[PBE0@PBE] beta-NaFeO2-type MgSiN2 (100), 5.3-Å-thick slab: ionization potential (IP) = 6.1 eV
[GGA-PBE] brookite TiO2 [Pbca], (010) surface, 13.9 Å film: ionization potential (IP) = 7.7 eV; vs lab value: TiO2 (anatase, I41/amd): ionisation energy = 7.3 eV (valence band maximum relative to vacuum)
[PBE+D3] Al2AsBi [P3m1], (11-20) surface, 12.8 Å film: ionization potential (IP) = 4.4 eV
[r2SCAN+rVV10] Sb2SeTe2 [R3m], sheet, 2 layers (remark: doubtful): ionization potential (IP) = 5.5 eV
[GGA-PBE] In2AlP3 [P3m1], (11-20) surface, 8.2 Å film: ionization potential (IP) = 5.4 eV
[WC] stishovite (SiO2) [#136], (110)-oriented surface, 14.8-Å-thick slab: ionization potential (IP) = 7.9 eV; vs lab value: SiO2 (amorphous): ionisation energy = 9.4 eV
[GGA-PBEsol] trigonal Te (0001), 11.9-Å-thick slab: ionization potential (IP) = 5.5 eV; vs lab value: Te (P3121): ionisation energy = 4.9 eV (photoemission threshold)
[GGA-PBE] trigonal BeGeAs2 (11-20) [#156], 3.8-Å-thick slab: ionization potential (IP) = 5.6 eV
[GGA-PBEsol] trigonal LuCuNI (11-20) [#156], 3.7-Å-thick slab: ionization potential (IP) = 4.3 eV
[HSE06] cubic HgTe (110) [#216], 6.9-Å-thick slab: ionization potential (IP) = 5.3 eV; vs lab value: HgTe (F-43m): ionisation energy = 5.5 eV (photoelectric threshold)
[r²SCAN] vacancy-ordered double perovskite Cs2SnCl6 [Fm-3m], (110) surface, 11.0 Å film: ionization potential (IP) = 7.4 eV
[HSE06] CdI2, sulfur on the iodine site in a sheet, biaxial strain ε_∥ = +1%, S doping level 12.5% (remark: doubtful): ionization potential (IP) = 6.8 eV
[LDA] triclinic Mo3Se2S4 [#1], two-dimensional (2D) nanosheet, layer count 2 (remark: doubtful): ionization potential (IP) = 5.5 eV
[LDA] monoclinic GaAlO3 [C2/m], (100) surface, 11.8 Å film: ionization potential (IP) = 7.6 eV
[HSE06@PBE] tetragonal TlInTe2 [I4/mcm], (100) surface, 12.6 Å film: ionization potential (IP) = 5.7 eV
[GGA-PBE] orthorhombic InGaS2 (100) [#31], 3.8-Å-thick slab: ionization potential (IP) = 5.5 eV
[LAK] trigonal Al2PSb (11-20) [#156], 8.2-Å-thick slab: ionization potential (IP) = 5.3 eV
[vdW-DF2] MgCdCl4, two-dimensional (2D) nanosheet: ionization potential (IP) = 8.2 eV
[GGA-PBEsol] rhombohedral In2PSb (11-20) [#160], 4.4-Å-thick slab: ionization potential (IP) = 5.0 eV
[PW91] rhombohedral Al2NP (11-20) [#160], 5.2-Å-thick slab: ionization potential (IP) = 5.1 eV
[HSE06] NiAs-type MgTe (10-10), 18.1-Å-thick slab: ionization potential (IP) = 6.1 eV
[LDA] α-PtO2 [#164], two-dimensional (2D) nanosheet, layer count 2: ionization potential (IP) = 7.1 eV
[r2SCAN+rVV10] WTe2, two-dimensional (2D) nanosheet: ionization potential (IP) = 4.9 eV
[r2SCAN+D3(BJ)] zinc-blende AlN (110), 7.8-Å-thick slab: ionization potential (IP) = 5.7 eV; vs lab value: AlN (P63mc): ionisation energy = 9.5 eV (air-exposed epitaxial film, unchanged after sputter and anneal, synchrotron ARUPS)
[vdW-DF2] trigonal InGaN2 (11-20) [#156], 5.0-Å-thick slab: ionization potential (IP) = 5.5 eV
[PBEsol+D3] theta-Al2O3 [C2/m], (001) surface, 5.5 Å film: ionization potential (IP) = 6.7 eV
[GGA-PBEsol] AlSb, (11-20) slab, thickness of about 11 Å, with substitution of the outermost Sb by P: ionization potential (IP) = 5.4 eV
[HSE06] ZrO2 [P42/nmc], (100) surface, 7.2 Å film: ionization potential (IP) = 6.9 eV
[GGA-PBE] zinc-blende CuCl [F-43m], (110) surface, 9.6 Å film: ionization potential (IP) = 5.2 eV
[PBE+D3(BJ)] In2Al3P2As3 [R3m], (11-20) surface, 8.1 Å film: ionization potential (IP) = 5.2 eV
[LDA] rhombohedral CsSbF6 (11-20) [#148], 11.3-Å-thick slab: ionization potential (IP) = 9.8 eV
[LAK] rock-salt CaTe [Fm-3m], (110) surface, 4.5 Å film: ionization potential (IP) = 5.0 eV